First-principles data

Calculations on a Li_{Al}-Hf_{Al} pair in wurtzite aluminum nitride in P6_3mc, No. 186 (most stable geometry for each charge state) with DFT (r2SCAN) (remark: not checked against measurements) yield an ε(0/−1) − E_v of 0.81 eV, a d(E_T − E_V)/dp, 0/-1 level of -4 meV/GPa and a shift per unit pressure of the (0/-1) trap depth measured from the conduction band edge, E_C − E_T of 46 meV/GPa.

Calculations on the decomposition of surface-bound CH2CHCH2 to surface-bound CH2CHCH and hydrogen adatom on Rh(100) with RPBE//rev-vdW-DF2 (remark: not checked against measurements) yield a Δ_rE for separately adsorbed species of 0.02 eV.

Calculations on V_Ge near the SiO2/Si0.5Ge0.5(001) interface with Si0.5Ge0.5 coherently strained to Si (d = 6.2 Å into Si0.5Ge0.5, interface 2, 2 Ge + 2 Si neighbours bonded to the site, E_F at VBM of Si0.5Ge0.5, Ge reference) with HISS (remark: one site in one model; not checked against measurements) yield a ΔH_f (q = 0) of 3.96 eV.

With r2SCAN+rVV10, we obtain for the reaction O-Zr(NMe2)3* + H2S → O-Zr(NMe2)2(SH)* + HNMe2 (co-reactant's ligand exchange; following O-H* + Zr(NMe2)4 → O-Zr(NMe2)3* + HNMe2; the grafted Zr is bonded to one O and one OH of the surface) on α-cristobalite SiO2(101) with 4.9 single silanols per nm² (1.63 nm² cell) (remark: the starting surface has a lower form) a slab HOMO energy vs. vacuum after reaction (any gas-phase product removed) of -5.46 eV, a slab LUMO energy relative to vacuum after the reaction step (any gaseous product removed) of -1.50 eV and a change in outward dipole moment per cell from the pre-reaction to the post-reaction surface (any gaseous product removed) of -0.04 e Å.

With hybrid DFT (HSE06), we obtain for the point defect Ru_{i} in cubic ordered In0.25Al0.75P in P-43m, No. 215 (alloy with ordered site occupancies) a r_min(Ru–Al), charge state q = +2 of 2.55 Å, a r_min(Ru–Al), charge state q = +1 of 2.51 Å, a r_min(Ru–Al), charge state q = 0 of 2.47 Å, a r_min(Ru–P), charge state q = -1 of 2.46 Å and a r_min(Ru–P), charge state q = -2 of 2.54 Å.

Calculations on interstitial H in amorphous In-Mg-Zn oxide (In:Mg:Zn = 3:1:2) (mean over sites) with DD-PBE0 (remark: a learned potential made the glass; not checked against measurements; some of its traps are shallow in r2SCAN, and may ionise in a larger cell) yield an E_c − ε(+1/−1) of -0.38 eV and a (+1/-1) charge transition level below the conduction band minimum, after any downhill hop in each charge state of -0.40 eV.

Calculations on the (11-21) face of hexagonal Si3N4 (silicon nitride) in P6_3/m, No. 176 (β-Si3N4-type structure, 13.8 Å slab, relaxed in the 1×1 cell, a corrugated cut whose sides interlock by 0.52 Å, with Si outermost on both sides, for the Si atom 0.67 Å below the outermost atom) with DFT (r2SCAN) (remark: a lower structure may be missing; may depend on the slab's thickness) yield a vertical shift from the bulk lattice site (positive towards the vacuum) of -1.30 Å, an in-plane shift Δr_∥ from the bulk lattice site of 0.39 Å, a Bader charge of 2.99 e and a minimum Si-N distance of 1.687 Å.

With hybrid DFT (HSE06), we obtain for extra F atom at an interstitial site near the amorphous Al2O3/amorphous InGaZn4O7 interface (0.3 Å past interface 1 into the amorphous Al2O3, for q = +3 bound to 2 Al, for q = -1 bound to 1 Al + 1 Zn) (remark: one site in one model; the glass itself may hold the carrier; includes a wider rearrangement of the stack; involves a charge at which the stack's own anions bond to each other; the defect moves or rebonds away from this site; not converged with the cell's size; its depth differs with its charge; this method missed its lab check; includes rebonding) a mass-weighted displacement ΔQ between charge states +3 and -1 of 21.0 amu^½ Å.

Calculations on an ordered monolayer of the alkene C13H24 (Si-H* + R-CH=CH2 → Si-CH2CH2R*, R = undec-10-enyl) on hydrogen-terminated silicon (111) surface with a single hydrogen atom on every outermost silicon atom (coverage 5.21 molecules nm⁻², 2 per surface cell) with rev-vdW-DF2 (remark: this kind of calculation missed its lab check; such tilts were far too large) yield an average chain tilt angle with respect to the surface normal of 3 deg.

Calculations on a C atom (in C6H17HfN3; bonded to 2 H, N and Hf) of the adsorbed product of the step O-Hf(NMe2)3* + O → O-Hf(NMe2)2(NMeCH2)* + OH (earlier: Hf(NMe2)4 binds at O-H and loses NMe2 as HNMe2) on monoclinic HfO2(-111) hydroxylated to 2.3 bridged and 2.3 terminal OH groups/nm² (surface concentration Γ = 0.76 nm⁻²) with PBEsol ΔSCF on r2SCAN+rVV10 geometries (remark: its lab check passed, but had no case like this; the product may have lower forms; less sure, as electrons probably drifted into a level that the hole pulls down; about the mean of a spin-split line) yield a C 1s core ionization energy (relative to the vacuum level of the surface with no adsorbate, calibrated using one experimental peak) of 289.56 eV.

Calculations on the reaction SiH3CH3* → CH3* + SiH3* on Ni/Si-terminated NiSi(111) precovered with 1.9 (EtCp) per nm² (lateral cell area: 1.54 nm²) with RPBE//rev-vdW-DF2 (remark: not checked against measurements) yield a Δ_rE for separately adsorbed species of -1.31 eV.

Calculations on the reaction SiH2Cl2(g) + H* → SiHCl2* + H2(g) (exchange with a surface group; the two bonds swap partners) at a surface Sn atom next to Ge on H/Ge(001)-(2×1) (lateral cell area of 2.56 nm²) with HSE06-D3(BJ)//r2SCAN+rVV10 (remark: not checked against measurements; a lower path may exist) yield a transition-state energy relative to the adsorbed state of 2.11 eV, an E_TS relative to separated reactants of 1.71 eV, an activation energy of the reverse reaction starting from the adsorbed products of 2.37 eV and an overall energy barrier including desorption (largest rise from any state to a later one) of 2.11 eV.